Simulation summary

PET-OMat-S (machine-learned potential) run on Ta-Ga compound Ta3Ga2 [P4/mbm], (110) plane strained biaxially by -2% finished: volume = 16 Å³/atom
DFT-PBE run on scandium iron germanide ScFeGe [P-62m] finished: volume = 16 Å³/atom